## ZnInGaO4 (R3m), B on O's site, ordered model, (3 Ga + 1 Zn)-coordinated O site, charge +3, B relaxed off the site, like an interstitial beside a vacancy
r2SCAN results
remark: its structure depends on the supercell's size
interatomic distance between B and the closest of the oxygen atoms neighboring it or its unrelaxed position: 1.39 angstrom
stretching constant k(B–O) for the nearest O among atoms neighboring B or its starting site: 21.3 eV/Å²
distance r(B–O) to the 2nd nearest of the O atoms adjacent to B or to its site before relaxation: 1.40 angstrom
B–O stretching force constant for the 2nd nearest O atom among the neighbors of B and of its initial site: 19.0 eV/Å²
interatomic distance from B to its 3rd nearest O among the neighbours of B and of its original site: 1.41 angstrom
k_stretch(B–O) for the 3rd closest O to B among those adjacent to it or to its initial site: 17.9 eV/Å²

## bixbyite In2O3, B-on-O substitution (BO), net charge +5, off-centre B in the optimised geometry, akin to an interstitial with an adjacent vacancy
r2SCAN results
B–O distance for the 2 nearest O atoms among the neighbors of B and of its initial site: 1.47 angstrom
k_stretch(B–O) for the 2 nearest O neighbouring B or its starting site: 12.0 eV/Å²
interatomic distance from B to its 3rd nearest O among the neighbours of B and of its original site: 1.50 angstrom
k_stretch(B–O) for the 3rd closest O to B among those adjacent to it or to its initial site: 8.6 eV/Å²
B–O distance (4th nearest O among the neighbors of B and of its original site): 1.51 angstrom
B–O stretching force constant for the 4th nearest O among the neighbors of B and of its initial site: 7.8 eV/Å²